Computed values

With r2SCAN+rVV10, we obtain for the band of the O-H stretch of hydrogen-bonded OH bonded to two Hf (the 3rd highest in wavenumber of 3 such; one mode per cell) at the reacting site after the step O-H* + TaCl5 → O-TaCl4* + HCl on hydroxylated (-111) surface of monoclinic HfO2 with 2.3 terminal OH/nm² and 2.3 bridging OH/nm² (lateral cell size 1.3 nm²) (remark: such values missed their lab check in r2SCAN+rVV10; the product may have lower forms) an ω_harm of 3062 1/cm and a harmonic frequency ω of the deuterated analog (D for H) of 2234 1/cm.

Calculations on a Zn atom (neighbours O at 1.93, 1.95 and 2.02 Å; H at 1.75 Å; nearest metal Zn at 2.67 Å; 1.75 Å from the defect) at an O vacancy with one H 3.3 Å away (charge 0; as H on metal; the missing O was bonded to 4 Zn; the metals nearest to the vacant site are In at 1.8 Å, Zn at 2.0 Å, Zn at 2.1 Å, In at 2.5 Å and Zn at 3.4 Å) in amorphous In-Zn oxide (In:Zn = 1:5) with HSE06 on r2SCAN geometries (remark: a learned potential made the glass; it may ionize in a larger cell; this form is never the stable one in HSE06) yield a site-projected s spin magnetisation (PAW sphere) of -0.002 electrons, a p-projected spin density integrated over the atomic PAW sphere of 0.002 electrons and a d spin density integrated over the atom's PAW sphere of 0.005 electrons.

Calculations on the aqueous reaction HCl + Ga(OH)2(NHGaCl2(H2O))(H2O) → Ga(OH)2(NH2)(H2O) + GaCl3(H2O) (undissociated molecules at 1 mol/L in pure water, no explicit solvent) with DLPNO-CCSD(T)/CBS//B3LYP-D4 plus ωB97M-V/SMD solvation (remark: checked against only a few measurements) yield a ΔG_rxn at 25 °C of -59.8 kJ mol⁻¹.

With r2SCAN+rVV10 on rescaled r2SCAN geometries, we obtain for interstitial N in Ta2AlC (P63/mmc) (under 1 bar of N2, if no compound forms) (remark: not checked against measurements; beyond the dilute limit, so only a formal value) a common logarithm of the equilibrium N-to-host atom ratio in solid solution at 100 °C of 18.2, a common logarithm of the equilibrium N-to-host atom ratio in solid solution at 400 °C of 7.7 and a common logarithm of the equilibrium N-to-host atom ratio in solid solution at 800 °C of 3.0.

With PBEsol on HSE06 geometries, we obtain for Re on Si's site in alpha-quartz SiO2 (P3221) (charge +2, spin 1/2, about C2 symmetry, nucleus: Si with 4 O at 1.58 to 1.72 Å, 3.27 Å from the atom with the most spin, mean of 2 alike) (remark: the isotropic part lacks core polarization) a ²⁹Si a_iso of -13.1 MHz and an anisotropic ²⁹Si hyperfine constant b (A∥ = a + 2b) of -1.58 MHz.

With r2SCAN, we obtain for a Zn atom (bonded to 4 O; 3.77 Å from the defect) at an O vacancy holding one H (charge -1; as H on metal; the missing O was bonded to 2 In and 1 Ga; nearest metals Ga at 1.6 Å, In at 1.7 Å, In at 2.4 Å, Zn at 3.3 Å and Zn at 3.7 Å) in a-InGaZnO (In:Ga:Zn = 5:1:6) (remark: not checked against measurements; a learned potential made the glass; it may ionize in a larger cell; metals trap two of the electrons, and in HSE06 such forms are almost never as stable as charge +1; without the cell's charged background, about 0.2 eV higher per unit of positive charge; with the core hole its sign may differ) an initial-state Zn 1s core-level binding energy shift relative to the Zn average in the defect-free film of 0.27 eV and a Zn 1s binding energy shift without final-state effects, relative to the same atom in the absence of the defect of -0.05 eV.

Calculations on ZB AlN containing 4.17% gallium and 4.17% yttrium (cation basis) (fully relaxed, single Al44Ga2Y2N48 SQS) with r2SCAN+rVV10 yield a V per cation of 21.40 Å3.

Calculations on a parallel bilayer of CdI2-type ZnCl2 on PtS2 sliding from AbC AbC to AbC BcA stacking (stacking sequence read from the bottom up, capital letters denote anions, lattice-matched by strain) with optB86b-vdW (remark: not checked against measurements; this method probably binds layers somewhat too strongly) yield an interlayer binding energy for AbC AbC stacking of 18.54 meV/Å^2, a sliding barrier starting from the AbC AbC stacking configuration of 13.81 meV per unit cell, an energy barrier per unit area for interlayer sliding away from AbC AbC stacking of 1.271 meV/Å^2 and a sliding energy barrier from AbC BcA stacking of 12.34 meV per unit cell.

Calculations on a S dopant on a N site neighboring a N-site vacancy in wurtzite gallium mononitride (P6_3mc) (lowest-energy configuration for each charge state) with HSE06 (remark: the pair may not be bound; not checked against measurements) yield an ε(+2/+1) − E_VBM at ΔV/V = -1.5% (hydrostatic) of 2.387 eV, an ε(+2/+1) − E_VBM at ΔV/V = +1.5% (hydrostatic) of 2.440 eV, an ε(+2/+1) − E_VBM at -2% biaxial (001) strain of 2.287 eV, an ε(+2/+1) − E_VBM at +2% biaxial (001) strain of 2.369 eV, an ε(+2/+1) − E_VBM for the lowest-energy orientation under [100] uniaxial stress at -1% strain of 2.327 eV and an ε(+2/+1) − E_VBM for the lowest-energy orientation under [100] uniaxial stress at +1% strain of 2.374 eV.

With r2SCAN-D4/SMD//B3LYP-D4, we obtain for aqueous Si-O bond rupture in the Si(NH2)3-OSiH3 cluster model of Si oxynitride with H3PO4 and H3O⁺ as co-reactants (microsolvated by 3 additional H2O, c(preassociated etchant) = 1 mol/L, associative path) (remark: this method missed its lab check; probably overstates the barrier, as another protonated group would leave first) a maximum Gibbs energy rise from the reactants or any minimum to a later transition state at 25 °C of 71.6 kJ mol⁻¹ and a log10 of the Eyring rate constant per bond (s⁻¹) at 25 °C and 1 M preassociated etchant of 0.2.

With r2SCAN+rVV10, we obtain for a slab model of the orthorhombic Pbcn ZrO2 (101) surface (free-standing, 5 cation layers) (Miller indices referred to a 5.0 × 5.6 × 5.2 Å cell, clean surface) (remark: not checked against measurements; the Pbcn crystal isn't quite a minimum; it may have no barrier to the lower form; only metastable) a surface stress fxx (x along the 5.62 Å cell edge, tensile > 0) of 2.56 N/m, a τ⊥ (surface stress normal to the 5.62 Å cell edge, tension positive) of 4.50 N/m and a shear surface stress abs(f12) (axis 1 along the 5.62 Å lattice vector) of 1.85 N/m.

Calculations on an O atom (bonded to 3 Ga; 2.69 Å from the defect) at an O vacancy holding one H (charge -1; as H on metal; the missing O was bonded to 2 Ga and 1 Zn; nearest metals Ga at 1.4 Å, Ga at 2.1 Å, Zn at 2.6 Å, Ga at 2.9 Å and Ga at 3.1 Å) in amorphous In-Ga-Zn oxide (In:Ga:Zn = 1:2:1) with r2SCAN (remark: not checked against measurements; a learned potential made the glass; it may ionize in a larger cell; metals trap two of the electrons, and in HSE06 such forms are almost never as stable as charge +1; without the cell's charged background, about 0.2 eV higher per unit of positive charge; with the core hole its sign may differ) yield an initial-state O 1s core-level binding energy shift relative to the O average in the defect-free film of 0.26 eV and an O 1s binding energy shift without final-state effects, relative to the same atom in the absence of the defect of -0.01 eV.

Calculations on the ligand transfer F* + SiCl4 → Cl* + SiFCl3, which hands Cl to a top In atom (originally bonded to 3 O and 3 F) on fluorinated bixbyite In2O3(111), with 3.4 F per nm² (1.78 nm² cell) with HSE06-D3(BJ)//r2SCAN+rVV10 (remark: r2SCAN+rVV10 missed its lab check on barriers; the reagent may bind far more strongly at the surface's O) yield an E(TS) − E(adsorbed state) of 0.72 eV and a maximum energy climb along the path through desorption, from any state to a later one of 0.72 eV.

With HSE06 ΔSCF on r2SCAN+rVV10 geometries, we obtain for an F atom (bonded to Si of the surface; one of 3 alike) of reacted ClF3 (split into Cl (on N) and 3 × F (on Si)) on bare β-Si3N4(0001) (coverage 0.67 per nm²) (remark: not checked against measurements; the surface is metastable, as it has a lower form; other products may be lower) a F 1s CLS relative to gas-phase ClF3 (F bonded to Cl, averaged over 3 atoms) of -1.59 eV.

With r2SCAN+rVV10 on r2SCAN geometries, we obtain for interstitial Pd in a-SiN:H with 20 at.% H (Fermi level at the middle of the band gap) (remark: not checked against measurements; the glass is a bond-switching model; the guest binds to a flaw of the glass in some cells) a stable charge state q of 0.00 e.

With r2SCAN on HSE06 geometries, we obtain for a vanadium dopant on a Si site in 4H-carborundum (4H polytype, charge -1, spin 1, on the quasi-cubic site of Si, about C3v symmetry, nucleus: Si with 4 C at 1.88 to 1.90 Å, 4.39 Å from the atom with the most spin, mean of 3 alike) a spin density integrated over the atom's Voronoi cell of 0.000 electrons.

With HSE06, we obtain for Si on the Hf site neighboring Si on the Hf site in hafnium(IV) silicate (I4_1/amd) (charge +1, spin 1/2, about C1 symmetry, nucleus: Hf with 8 O at 2.11 to 2.28 Å, 4.55 Å from the atom with the most spin) (remark: the isotropic part lacks core polarization) an A_iso(¹⁷⁷Hf) of -1.27 MHz and a ¹⁷⁷Hf dipolar HFC A_dip (A∥ = A_iso + 2A_dip) of 0.05 MHz.

With LAK on r2SCAN geometries, we obtain for an O atom (bonded to 2 Ga and 1 Zn; 2.95 Å from the defect) at interstitial H (charge -1; as H on metal; nearest metals Ga at 1.6 Å, Ga at 2.3 Å, Ga at 2.5 Å, Ga at 2.7 Å and Ga at 3.0 Å) in amorphous In-Ga-Zn oxide (In:Ga:Zn = 2:3:1) (remark: such values missed their lab check; a learned potential made the glass; usually not the lowest form at this charge) a C_Q(¹⁷O) of 3.17 MHz.

Calculations on an ordered monolayer of the phosphonic acid C6H7O3P (R-PO(OH)2 → RPO3H* + ½ H2, R = phenyl) on bare (111)-oriented palladium surface (2-molecule cell, 5.09 molecules/nm²) with rev-vdW-DF2 (remark: this kind of calculation missed its lab check; r2SCAN+rVV10's magnetism here may be an artefact; without spin, though the layer may be magnetic) yield a ML thickness (top atom of uncoated substrate to top atom of film, leaving out H) of 7.3 Å.

With HSE06 on r2SCAN geometries, we obtain for a Zn atom (with a share of the trapped electrons; neighbours O at 1.97, 2.03 and 2.11 Å; nearest metal In at 2.71 Å; 2.46 Å from the defect) at an O vacancy holding one H (charge -1; as H on metal; the missing O was bonded to 1 Ga and 3 Zn; nearest metals Zn at 1.7 Å, Ga at 2.1 Å, Zn at 2.5 Å, Zn at 2.8 Å and In at 2.8 Å) in a-InGaZnO (In:Ga:Zn = 2:1:2) (remark: such values missed their lab check; a learned potential made the glass; it may ionize in a larger cell; metals trap two of the electrons, and in HSE06 such forms are almost never as stable as charge +1) a ⁶⁷Zn quadrupole coupling C_Q (eQV_zz/h) of 34.9 MHz and a ηQ of 0.37.

With r2SCAN on r2SCAN+rVV10 geometries, we obtain for a Cl atom (bonded to Hf; one of 4 alike) of intact adsorbed HfCl4 on fluorinated anatase TiO2(101) surface holding 5.2 bridging and 5.2 terminal F per nm² (areal coverage of 0.86 per square nanometer) a ground-state Bader charge of Cl of -0.59 e, a Bader charge of Cl with the core hole (hole charge included) of 0.12 e, an adsorbate Bader electron gain in the core-hole state (overstates charge transfer) of 0.06 and a peak-to-peak variation of the initial-state chlorine 2p3/2 shift among like atoms of 0.20 eV.

With PBEsol, we obtain for Y-doped wurtzite AlN (16.7% of cations replaced), dopants in full columns along [0001] (Al40Y8N48 cell relaxed to zero stress, spatially uniform P reversal passing through the layered hexagonal configuration) (remark: the same calculation in r2SCAN+rVV10 missed its lab check; real films switch at far lower fields) an intrinsic coercive field from max. dE/dP along the path, forward switching of 28.0 MV/cm and a homogeneous-switching coercive field from the path's steepest slope, backward of 28.0 MV/cm.

With G0W0@ωB97X-D3(BJ)//ωB97X-D3(BJ), we obtain for gaseous GaCl(NH2)2 (name: diamidochlorogallium) (remark: not checked against measurements) a vertical ionization energy from occupied level 2 (counted from the HOMO, degenerate levels as one) of 10.5 eV, a vertical ionization energy from occupied level 3 (counted from the HOMO, degenerate levels as one) of 11.5 eV, a vertical ionization energy from occupied level 4 (counted from the HOMO, degenerate levels as one) of 11.8 eV, a vertical ionization energy from occupied level 5 (counted from the HOMO, degenerate levels as one) of 12.7 eV, a vertical ionization energy from occupied level 6 (counted from the HOMO, degenerate levels as one) of 13.6 eV and a vertical ionization energy from occupied level 7 (counted from the HOMO, degenerate levels as one) of 16.2 eV.

Calculations on a 6-layer stack of BN in Ab Bc Ca Ab Ca Bc stacking (sites lettered from the bottom, anions in capitals) with LDA (remark: not checked against measurements) yield an Ev vs. top-surface vacuum level of -5.989 eV and a CB edge position vs. top vacuum level of -2.165 eV.

With r2SCAN, we obtain for a Ga atom (bonded to 4 O; to 5 O without the defect; 3.90 Å from the defect) at an O vacancy (charge +2; the missing O was bonded to 3 Ga; nearest metals Ga at 1.9 Å, Ga at 2.2 Å, Ga at 2.8 Å, Ga at 3.0 Å and Ga at 3.3 Å) in a-InGaO (In:Ga = 1:5) (remark: not checked against measurements; a learned potential made the glass; includes a lasting rearrangement of the glass; without the cell's charged background, about 0.2 eV higher per unit of positive charge; with the core hole its sign may differ) an initial-state Ga 1s core-level binding energy shift relative to the Ga average in the defect-free film of 0.16 eV and a Ga 1s binding energy shift without final-state effects, relative to the same atom in the absence of the defect of 0.08 eV.

With RPBE + transition-state theory with r2SCAN vibrations, we obtain for Al6Re (Cmcm) (0.2 at.% excess Al) (remark: the same calculation in r2SCAN missed its lab check on diffusion in compounds; a lower path may exist; may not be converged with the cell's size) a diffusion activation energy Q of Re along [010] for net transport, not tracer diffusion, at 300 °C of 4.01 eV, a log10 of the mass-transport (non-tracer) diffusion coefficient of Re along the b axis in cm²/s at 100 °C of -56.5, a log10 of the mass-transport (non-tracer) diffusion coefficient of Re along the b axis in cm²/s at 300 °C of -37.6 and a log10 of the mass-transport (non-tracer) diffusion coefficient of Re along the b axis in cm²/s at 400 °C of -32.4.

Calculations on polar o-phase ZrO2 (Pca21, No. 29) with Se at an anion-site fraction of 6.25% (Zr32O60Se4 simulation cell under stress-free conditions, homogeneous 180° switching through the Pbcm structure with oxygen crossing the metal-atom planes) with r2SCAN (remark: not checked against measurements) yield an energy barrier to polarisation reversal, ΔEb of 71.5 meV per formula unit, a reaction energy of polarization switching, E_final − E_initial, without dopant rearrangement of -0.3 meV per formula unit and a c-axis spontaneous polarization, half the polarization change on switching of 57.4 μC/cm².

With PBEsol, we obtain for one Pt adatom on adsorbate-free wurtzite ZnO(10-10) (remark: the same calculation in r2SCAN+rVV10 missed its lab check on barriers; the adatom is metastable, as it's lower once it enters or rearranges the surface) a lowest-barrier direction's hop activation energy of 0.295 eV and a hopping diffusion barrier E_hop along the next-easiest direction after the easiest of 1.334 eV.

With PBEsol ΔSCF on r2SCAN+rVV10 geometries, we obtain for a Ga atom (bonded to 3 Cl, and to O of the surface) of intact adsorbed GaCl3 on Si(100)-(2×1) with every dimer capped by one OH and one H, the OH groups aligned on one side of the row (areal coverage of 0.85 per square nanometer) (remark: its lab check passed, but had no case like this; the surface is metastable, as it has a lower form; its calibration, in a metal, may not carry over) a Ga 2p3/2 BE (vs. E_vac of the adsorbate-free surface, one-point calibration to experiment) of 1122.97 eV.

Calculations on the etch step (*Ge)2GeBr2 → the surface without it + GeBr2(g) (GeBr2 leaving; once the site has reacted with 1 Br2) on germanium (100) surface in the 2×1 reconstruction with one bromine atom at each end of every dimer (periodic slab with a lateral area of 1.28 nm²) with RPBE//r2SCAN+rVV10 (remark: r2SCAN+rVV10 missed its lab check on barriers; a lower path may exist; includes the strain of a crowded layer; one ligand starts as a bridge to another atom; other bonds change too) yield a reaction barrier of 0.43 eV, a backward barrier from the surface-bound products of 2.02 eV and an overall activation barrier including desorption (largest uphill energy difference from any state to a later one) of 0.43 eV.

With collision theory for hard spheres 5 Å across, we obtain for the gas-phase ligand exchange NbH2F3 + BH3 → NbH3F2 + BH2F (remark: not checked against measurements; no saddle was found, and the real rate may be far lower; the pair may be trapped as a complex) a log10 of an upper limit on the rate constant (cm³ molecule⁻¹ s⁻¹) at 100 °C in the high-pressure limit of -9.2, a log10 of an upper limit on the rate constant (cm³ molecule⁻¹ s⁻¹) at 200 °C in the high-pressure limit of -9.2, a log10 of an upper limit on the rate constant (cm³ molecule⁻¹ s⁻¹) at 300 °C in the high-pressure limit of -9.1 and a log10 of an upper limit on the rate constant (cm³ molecule⁻¹ s⁻¹) at 400 °C in the high-pressure limit of -9.1.

With LDA, we obtain for perovskite-type SrHfO3 in which carbon replaces 1 of the hafnium atoms in 8 formula units (no residual stress, S.G. P1, a ≤ b ≤ c in the pseudocubic frame) (remark: not checked against measurements; includes local shifts around the defects) a mean Hf polar displacement along the a axis of 0.035 Å, a b component of the average Hf polar displacement of 0.026 Å, a mean polar displacement Δ_Hf along c of 0.048 Å and a P_ion (formal charges) of 24.0 μC/cm².